Computed values

- GdHCl2 (space group P21/m, #11): r2SCAN+rVV10 rigidity modulus 15 GPa, modulus of elasticity in tension 37 GPa
- Hf3InN2 (space group P63/mmc, #194): DFT-LDA volume 14 Å³/atom
- MnIr2 (space group Cm), (20-1) surface: RPBE RPBE-calculated hydrogen adsorption energy ΔE_H* -0.64 eV, RPBE-calculated sulfur adsorption energy ΔE_S* -1.924 eV, ΔE_H* − ΔE_S* (RPBE) 1.29 eV
- zircon-type gadolinium vanadate, neutral vanadium monovacancy, V-rich: r2SCAN+U defect formation energy 12.6 eV
- TaMo5 (space group C2/m): GGA-PBEsol volume 16 Å³/atom
- Co8Pd (space group I4/mmm): r²SCAN elongation of the equilibrium crystal habit 1.04, flatness of the Wulff construction 1, relative area of the most exposed facet family in the Wulff construction 43 %, mean specific surface energy of the Wulff polyhedron 2.25 J/m2, 5 nm particle formation energy 0.240 eV/atom, sphericity of the equilibrium crystal shape 0.95
- Ca2Sb2S5 (space group P21/c, #14), (0 0 1) slab: r2SCAN+rVV10 surface energy σ 0.4 J/m2
- VSbO5 (space group C2/c, #15): r2SCAN+U crystal density 4.16 g/cm^3, energy relative to competing phases -34 meV per atom
- cubic MoBaO3: GGA-PBEsol calculated electronic band gap 0.0 eV
- Ga8IrY2 (space group P4/mmm, #123), (1 0 1) slab: r²SCAN work function 3.7 eV
- HgAgBr3 (space group C2/m, #12): r2SCAN+D4 incompressibility 16 GPa
- Heusler MnRu2Si: r²SCAN maximum local moment m_max 3.29 μ_B, μ0M 0.00 T, absolute spin polarisation at the Fermi level 0.00 %, energy gain of the FM state over the most stable alternative spin configuration -79 meV per magnetic atom